Calculated properties

## zinc in place of an tantalum atom in amorphous Ru37Ta37N26, sample mean, one value per site
RPBE on r2SCAN geometries results
remark: not checked against measurements; a learned potential made the glass; other atoms move most in some hops; only 2 sites gave a value; sites were chosen for an easy hop of the host's atom
energy barrier for hopping into an adjacent Ta vacancy: 0.36 eV
vacancy-assisted diffusion activation energy measured from the Ta self-diffusion value (difference of migration barriers, less the binding to the vacancy): -0.85 eV

## phosphorus in place of an tantalum atom in amorphous Cu50Ta50, sample mean, one value per site
DFT-r2SCAN results
remark: not checked against measurements; a learned potential made the glass; only 1 site gave a value; sites were chosen for an easy hop of the host's atom
energy barrier for hopping into an adjacent Ta vacancy: 1.16 eV

## zirconium in place of an tantalum atom in amorphous Ta4N, sample mean, one value per site
DFT-r2SCAN results
remark: not checked against measurements; a learned potential made the glass; only 1 site gave a value; sites were chosen for an easy hop of the host's atom
energy barrier for hopping into an adjacent Ta vacancy: 0.74 eV
vacancy-assisted diffusion activation energy measured from the Ta self-diffusion value (difference of migration barriers, less the binding to the vacancy): -1.09 eV